Within r²SCAN, the iron platinum chromium telluride FePt$_{2}$Cr$_{2}$Te$_{4}$ (space group P3m1) (remark: the magnetic order is undecided) is found to have a maximum atomic magnetic moment μ$_{max}$ of 3.26 μB, a saturation magnetisation μ_0M_s of 0.15 T, a modulus of the electron spin polarization P(E$_{F}$) of 51 % and an energy change from FM to the most stable non-FM ordering of -177 meV per magnetic atom. the strontium magnesium oxide Sr$_{3}$MgO$_{4}$ (space group Pnnm) was studied in r2SCAN+U, where its atomic volume equals 16 Å3/atom. Within r²SCAN, intermetallic Y$_{2}$Cu$_{5}$Bi (space group P4/mmm) is found to have a D$_{calc}$ of 8.31 g/cc, an energy relative to the most stable decomposition products of 283 meV atom⁻¹, a crystal binding energy relative to isolated atoms of 3.89 eV per atom and a density of states at the Fermi level of 0.40 per eV per atom. Within r²SCAN, the calcium cobalt boride CaCo$_{3}$B$_{2}$ (space group P6/mmm) is found to have an enthalpy of formation of -0.2 eV per atom. Within r2SCAN+rVV10, Sc3InSe6 (space group C2/m) is found to have a D$_{calc}$ of 4.63 g/cc, an energy relative to the most stable decomposition products of 29 meV atom⁻¹ and a crystal binding energy relative to isolated atoms of 4.77 eV per atom. NiHfSe4 (space group P-3m1) was studied in r2SCAN+rVV10 (remark: the magnetic order is undecided), where its maximum atomic magnetic moment μ$_{max}$ equals 0.16 μB, its saturation magnetisation μ_0M_s equals 0.01 T, its modulus of the electron spin polarization P(E$_{F}$) equals 11 % and its energy change from FM to the most stable non-FM ordering equals 0.0 meV per magnetic atom. Within r²SCAN, Ti$_{6}$C$_{2}$N (space group P4$_{2}$/mnm) is found to have an atomic volume of 13 Å3/atom. CrMoN2 (space group P-1) was studied in r²SCAN, where its D$_{calc}$ equals 7.71 g/cc, its energy relative to the most stable decomposition products equals 53 meV atom⁻¹ and its crystal binding energy relative to isolated atoms equals 5.32 eV per atom. Ba3MgMn6Cu2As6Te2 (space group Imm2) was studied in r²SCAN (remark: the magnetic order is undecided), where its maximum atomic magnetic moment μ$_{max}$ equals 4.39 μB, its saturation magnetisation μ_0M_s equals 0.00 T and its energy change from FM to the most stable non-FM ordering equals -270 meV per magnetic atom. Si$_{2}$S$_{5}$ (space group P1) was studied in r2SCAN+rVV10, where its D$_{calc}$ equals 2.11 g/cc, its energy relative to the most stable decomposition products equals 9 meV atom⁻¹ and its crystal binding energy relative to isolated atoms equals 4.21 eV per atom. Within r²SCAN, MgZnBeO3 (space group P6322) is found to have a magnetic moment per atom of 0.0 μB/atom. Within r²SCAN, MgScTi$_{3}$V$_{3}$N$_{8}$ (space group R-3m) is found to have a compression modulus of 248 GPa. Within r²SCAN, the tungsten silicide WSi$_{3}$ (space group Pbcm) is found to have a D$_{calc}$ of 7.53 g/cc, an energy relative to the most stable decomposition products of 145 meV atom⁻¹, a crystal binding energy relative to isolated atoms of 5.58 eV per atom and a density of states at the Fermi level of 0.24 per eV per atom. Within r2SCAN+U+rVV10, TiSbO$_{2}$ (space group C222$_{1}$) is found to have a magnetic moment per atom of 0.0 μB/atom. the manganese vanadium oxide MnVO$_{4}$ (space group P2$_{1}$) was studied in r2SCAN+U, where its atomic volume equals 10 Å3/atom. Within r²SCAN, intermetallic Ba$_{2}$AgAu$_{6}$ (space group P2/m) is found to have an enthalpy of formation of -0.6 eV per atom. Within r²SCAN, the indium zirconium titanium nitride InZr$_{2}$TiN$_{5}$ (space group Pnma) is found to have an atomic volume of 13 Å3/atom. Within r2SCAN+rVV10, zinc-blende cadmium selenide (space group F-43m) is found to have a compression modulus of 54 GPa. As measured, CdSe (P63mc) has a bulk modulus of 55 GPa. Within r²SCAN, the chromium silicide CrSi$_{3}$ (space group C2/m) is found to have an enthalpy of formation of -0.1 eV per atom. the copper nickel oxide Cu$_{3}$NiO$_{5}$ (space group P-1) was studied in r2SCAN+U (remark: the magnetic order is undecided), where its maximum atomic magnetic moment μ$_{max}$ equals 1.62 μB, its saturation magnetisation μ_0M_s equals 0.00 T, its modulus of the electron spin polarization P(E$_{F}$) equals 0.00 % and its energy change from FM to the most stable non-FM ordering equals -21 meV per magnetic atom. Within r²SCAN, the aluminum boride Al$_{2}$B (space group P-3m1) is found to have a D$_{calc}$ of 2.87 g/cc, an energy relative to the most stable decomposition products of 28 meV atom⁻¹, a crystal binding energy relative to isolated atoms of 4.46 eV per atom and a density of states at the Fermi level of 0.25 per eV per atom. the iron cobalt silicide FeCoSi (space group P-62m) was studied in r2SCAN with spin-orbit coupling, self-consistent, where its MCA constant K from self-consistent r2SCAN calculations equals 1.11 MJ/m³ and its magnetocrystalline anisotropy energy (MAE) per magnetic atom from self-consistent r²SCAN calculations equals 0.118 meV. Within r2SCAN+D4, TeS2 (space group P2/c) is found to have a compression modulus of 14 GPa. intermetallic TiTaMn$_{6}$ (space group Pmm2) was studied in r²SCAN, where its maximum atomic magnetic moment μ$_{max}$ equals 3.58 μB, its saturation magnetisation μ_0M_s equals 0.00 T, its modulus of the electron spin polarization P(E$_{F}$) equals 0.00 % and its energy change from FM to the most stable non-FM ordering equals -35.1 meV per magnetic atom.